Formula & Symmetry & System & Functional & Remark & Equilibrium activation energy of diffusion by Sc vacancies, from its most stable site (Sc-rich) [eV] & Equilibrium activation energy of diffusion by Sc vacancies, from its most stable site (Al-rich) [eV] \\
\hline
ScAl & Pm-3m & dissolved K, rich limits set by the pure elements or spontaneous vacancies, ignoring other compounds & PBEsol on r2SCAN geometries & the same calculation in r2SCAN missed its lab check; may not be converged with the cell's size; this route is in doubt & 3.04 & 2.11 \\